First-principles data

Zr₃BP [Cmcm, no. 63] by r²SCAN => heat of formation -1.0 eV atom⁻¹
K2MgCl3F [Immm] by r²SCAN => heat of formation -2.5 eV atom⁻¹
Ba2TeS [R-3m] by r2SCAN+rVV10 => heat of formation -2.2 eV atom⁻¹
Y3Ir2In [P4/mmm] by r²SCAN => heat of formation -0.8 eV atom⁻¹
Tl₄AsI₇ [C2/m, no. 12] by r2SCAN+rVV10 => heat of formation -0.5 eV atom⁻¹
intermetallic V₃NiIr₂ [Cmmm, no. 65] by r²SCAN => heat of formation -0.5 eV atom⁻¹
TlIBr [I4/mmm, no. 139] by r2SCAN+rVV10 => heat of formation -0.6 eV atom⁻¹
yttrium platinum oxide (YPt₃O₆) [Cmmm, no. 65] by r²SCAN => heat of formation -1.4 eV atom⁻¹
bismuth manganese iron oxide (Bi₂MnFeO₆) [P1, no. 1] by r2SCAN+U => heat of formation -1.6 eV atom⁻¹
Rb5GaI6 [C2/m] by r2SCAN+rVV10 => heat of formation -1.5 eV atom⁻¹
intermetallic LaY₃Ru [P1̄, no. 2] by r²SCAN => heat of formation -0.2 eV atom⁻¹
cobalt ruthenium phosphide (CoRuP) [P4/nmm, no. 129] by r²SCAN => heat of formation -0.5 eV atom⁻¹
intermetallic CaMg₂Ni₂ [I4/mmm, no. 139] by r²SCAN => heat of formation 0.0 eV atom⁻¹
Au4Ga3 [I4/mmm] by r²SCAN => heat of formation -0.1 eV atom⁻¹
Ba₃Sb₂O [Pbam, no. 55] by r2SCAN+rVV10 => heat of formation -1.8 eV atom⁻¹
Nb5Ir7 [Pmm2] by r²SCAN => heat of formation -0.5 eV atom⁻¹